| crystal | symmetry | case | theory | maximum PF/τ at 300 K [×10¹⁰ W/(m K² s)] | maximum PF/τ at 600 K [×10¹⁰ W/(m K² s)] | maximum PF/τ at 900 K [×10¹⁰ W/(m K² s)] |
|---|---|---|---|---|---|---|
| Ba2Sb2O2Se3 | C2/m | electrons | HSE06 with spin–orbit coupling | 19 | 31 | 38 |
| silver sulfide | Cmcm | electrons | HSE06 with spin–orbit coupling | 9.6 | 35 | 68 |